Calculations on Sr2Sn [Pnma] with r2SCAN yield a hole mass (harmonic mean over directions) of 0.338 m_e.
With r2SCAN, we obtain for Pb3Ge2Sn [I-4m2] (-1.5% biaxial strain in the (001) plane) a volume of 34 Å³ per atom.
With PET-MAD-S 1.6 (machine-learned potential), we obtain for CrFeH [Pmma, #51] ((100) biaxial strain, ε = -0.75%) an energy relative to the unstrained cell of 1.315 meV/atom and a mean in-plane stress, positive in tension of -3.636 GPa.
With SCAN, we obtain for P2S2Se [R-3m] (remark: doubtful: it includes the strain energy of another functional's geometry) an energy of formation of 0.2 eV per atom.
With PBEsol, we obtain for TiMoN₂ [P4/mmm, #123] a calculated band gap of 0.0 eV.
With PBEsol, we obtain for PtNi₇ [P6̄m2, #187] ((0001) biaxial strain, ε = -2.4%) a density of states within about 0.2 eV of the Fermi level of 1.736 states/eV per atom, a spin polarisation near the Fermi level of -76.08 %, a largest spin moment on one atom of 0.722 μB, an energy relative to the unstrained cell of 18.93 meV/atom and a mean in-plane stress, positive in tension of -12.53 GPa.
With rVV10, we obtain for C18H12N4 [P-1] (+3% biaxial strain in the (001) plane, other dimensions held) an energy relative to the unstrained cell of 1.566 meV/atom and a mean in-plane stress, positive in tension of 0.685 GPa.
Calculations on C14H24CoN2O15As4 [C2/c] with rVV10 yield a volume of 10 Å³ per atom.
Calculations on MgCd₃Zn₂Se₆ [Cm, #8] ((001) biaxial strain, ε = -1%) with sX-LDA yield a calculated band gap of 1.7 eV.
With r2SCAN+D3(BJ), we obtain for C₆H₅NO₃ [P2₁/m, #11] (under 2 GPa pressure) a mean electron mass of 1.68 electron masses.
Calculations on CaMg₂Au₂ [I4/mmm, #139] with PBEsol yield a density of states within about 0.2 eV of the Fermi level of 0.445 states/eV per atom.
With LDA, we obtain for Zr₂Ir₃CuSi₄ [P4̄m2, #115] a density of states within about 0.2 eV of the Fermi level of 0.429 states/eV per atom.
Calculations on NiGaSi₂O₆ [R3, #146] with PBEsol yield a volume of 9 Å³ per atom.
Calculations on Co₇Ni₂Cu [P3m1, #156] ([0001] axis strained uniaxially by -2.4%) with CHGNet 0.3.0 (machine-learned potential) yield an energy relative to the unstrained cell of 3.797 meV/atom and a uniaxial stress, positive in tension of -4.825 GPa.
With HSE06, we obtain for Ga₂Al₂B₃As₇ [R3m, #160] ((0001) biaxial strain, ε = -1.5%) a calculated smallest direct gap of 1.042 eV, an energy relative to the unstrained cell of 5.666 meV/atom and a mean in-plane stress, positive in tension of -3.248 GPa.
Calculations on MoTe2 [P21/m] with optPBE-vdW yield a density of states within about 0.4 eV of the Fermi level of 0.362 states/eV per atom.
Calculations on Ca₆Cd₂N [Fm3̄m, #225] ((111) biaxial strain, ε = +0.5%) with BEEF-vdW yield a volume of 30 Å³ per atom.
Experiment gives NbSe2 (P63/mmc) a bulk modulus of 41 GPa. With r2SCAN+D3(BJ), we obtain for 1T-NbSe₂ a bulk modulus of 43 GPa.
In experiments on MnNiSi (Pnma) at ambient pressure, the saturation moment per atom is 0.773 μB (300 K, at 20 kOe). Calculations on hexagonal MnNiSi (under 3 GPa pressure) with LDA yield a net moment of 0.6 μB per atom.
Calculations on AgHg₂GaTe₄ [I4̄, #82] with r2SCAN yield a bulk modulus of 43 GPa.
With r2SCAN+rVV10, we obtain for LaCo₂Ga₂ [P4/nmm, #129] a volume of 17 Å³ per atom.
With rVV10, we obtain for C4H5BrClN3 [P-1] (remark: doubtful) a hole mass (harmonic mean over directions) of 1.627 m_e.
Calculations on CuPt-ordered InGaSb2 [R3m] with r2SCAN yield an energy relative to the R-3m structure of -228.7 meV/atom.
Calculations on ZrMnPd6 [P4/mmm] (on the lattice of TaMnPd6) with OFR2 yield a density of states within about 0.2 eV of the Fermi level of 0.570 states/eV per atom, a spin polarisation near the Fermi level of 0.22 % and a largest spin moment on one atom of 3.979 μB.
With HSE06, we obtain for MnFeHfGa₂ [I4̄m2, #119] (constrained to the MnFeHfSi₂ lattice) (remark: doubtful: it relaxed to a cell whose proportions differ from the given one's by over 8%) a density of states within about 0.2 eV of the Fermi level of 0.445 states/eV per atom, a spin polarisation near the Fermi level of -7.48 % and a largest spin moment on one atom of 3.789 μB.
Calculations on C₉H₇As₃ [P1̄, #2] (under 2 GPa pressure) with rVV10 (remark: without LO-TO splitting) yield a top optical phonon of 3133 cm⁻¹.
Calculations on Mo3SSe5 [Cm] with rev-vdW-DF2 yield a volume of 20 Å³ per atom.
Calculations on CsBrF₆ [R3̄m, #166] with SevenNet-l3i5 (machine-learned potential) yield an energy of formation of -1.6 eV per atom.
With PET-OMat-S (machine-learned potential), we obtain for Hg₃ZnSe₂Te₂ [R3m, #160] (constrained to the Cd₃ZnSe₂Te₂ lattice) a bulk modulus of 42 GPa.
With r2SCAN+D3(BJ), we obtain for HfVTi₃S₁₀ [P3m1, #156] a net moment of 0.1 μB per atom.
Calculations on GeZr₃O₈ [P4̄m2, #115] with PBEsol yield a mean electron mass of 0.35 electron masses.
With r2SCAN, we obtain for PbLiSeF [P4/nmm, #129] a hole mass (harmonic mean over directions) of 0.771 m_e.